HSE06 hybrid DFT predicts that Ga3NAs2 in P3m1 (at 3 GPa) has a near-Fermi-level density of states (DOS, window half-width ≈ 0.2 eV) of 0.063 states/eV per atom.
AM05 predicts that W2V3 in Fmmm (on the lattice of Ta2V3) has a near-Fermi-level density of states (DOS, window half-width ≈ 0.2 eV) of 1.132 states/eV per atom.
rev-vdW-DF2 predicts that Ti3S4Se2 in P3m1 has a near-Fermi-level density of states (DOS, window half-width ≈ 0.2 eV) of 0.239 states/eV per atom.
r²SCAN+SOC predicts that Nb5Ti in Cmmm (external pressure of 7.5 GPa) has a near-Fermi-level density of states (DOS, window half-width ≈ 0.2 eV) of 1.414 states/eV per atom.
SCAN+rVV10 predicts that AlHf2Ti in P4/mmm has a near-Fermi-level density of states (DOS, window half-width ≈ 0.2 eV) of 0.815 states/eV per atom and a Fermi-surface average of vF of 2.457 10⁵ m/s.
SCAN+rVV10 gives AlCHfTa in P-6m2 a near-Fermi-level density of states (DOS, window half-width ≈ 0.2 eV) of 0.320 states/eV per atom.
DFT (PBEsol) predicts that BaCa2Mg in Fm-3m has a near-Fermi-level density of states (DOS, window half-width ≈ 0.2 eV) of 0.770 states/eV per atom, a G_Hill of 12.22 GPa, a modulus of elasticity (Hill average) of 29.73 GPa, a C11 of 26.58 GPa, a C12 of 12.99 GPa and a C44 of 18.08 GPa.
r2SCAN meta-GGA gives As2YZr in R-3m a near-Fermi-level density of states (DOS, window half-width ≈ 0.2 eV) of 0.416 states/eV per atom and a Fermi-surface average of vF of 5.945 10⁵ m/s.
PBEsol+D3(BJ) predicts that ordered Zn0.75Hg0.25S0.75Te0.25 in Pmm2 has a near-Fermi-level density of states (DOS, window half-width ≈ 0.2 eV) of 0.028 states/eV per atom.
MS-B86bl gives Al5MoTi2 in Pmm2 a near-Fermi-level density of states (DOS, window half-width ≈ 0.2 eV) of 0.548 states/eV per atom.
DFT-LDA predicts that Ni5Os in Cmmm has a near-Fermi-level density of states (DOS, window half-width ≈ 0.2 eV) of 1.398 states/eV per atom.
r2SCAN meta-GGA predicts that Pd3In in Pm-3m (-1.5% biaxial strain in the (111) plane) has a near-Fermi-level density of states (DOS, window half-width ≈ 0.2 eV) of 0.717 states/eV per atom, a Fermi-surface average of vF of 3.929 10⁵ m/s, a strain energy of 6.400 meV per atom and an average in-plane normal stress (+ tensile, − compressive) of -4.435 GPa.